{"compound": "NbRh", "space_group": "P4/mmm", "system": "Nb-site W, 25% W doping", "method": "PBEsol+DMFT", "largest long-lived d-shell local moment in the paramagnetic state [μB]": 0.098, "maximum equal-time d-shell moment [μB]": 1.723}
{"compound": "AlCo₂Mn", "space_group": "Fm-3m", "system": "Co-site Sb, on 1 of 16 sublattice sites", "method": "PBEsol+DMFT", "largest long-lived d-shell local moment in the paramagnetic state [μB]": 3.274, "maximum equal-time d-shell moment [μB]": 3.486}